[DFT (r2SCAN)] (100) tetragonal Be7Cd8SnSi16As32 surface [#82]: surface energy σ = 0.77 J m⁻²
[DFT (r2SCAN)] GaHf3N2 [P63/mmc], (10-10) surface: surface energy σ = 1.71 J m⁻²
[r²SCAN+rVV10] La16Pd15ZnSb32 [I-42m], (101) surface: surface energy σ = 1.01 J m⁻²
[DFT (r2SCAN)] (011) β-Al2TiO5 surface [#63]: surface energy σ = 0.98 J m⁻²
[DFT (r2SCAN)] (0001) rhombohedral Ba2MgC6O6N6 surface [#148]: surface energy σ = 0.39 J m⁻²
[DFT (r2SCAN)] (011) triclinic Ag8Hg4NiGe3O16 surface [#1] (remark: may be polar): surface energy σ = 0.47 J m⁻²
[DFT (r2SCAN)] (112) tetragonal Zr4PdGa surface [#124]: surface energy σ = 1.81 J m⁻²
[r²SCAN+rVV10] (114) tetragonal GaGe2Sb surface [#122]: surface energy σ = 0.86 J m⁻²
[DFT (PBEsol)] (100) tetragonal SrNi4Sn2 surface [#140], ISPIN = 1: surface energy σ = 1.20 J m⁻²
[DFT (r2SCAN)] (001) orthorhombic CuAu surface [#74]: surface energy σ = 1.26 J m⁻²
[DFT (PBEsol)] (100) cubic ZrNi4In surface [#216], ISPIN = 1: surface energy σ = 2.03 J m⁻²
[DFT (r2SCAN)] (100) tetragonal Hf4VN4 surface [#87]: surface energy σ = 2.05 J m⁻²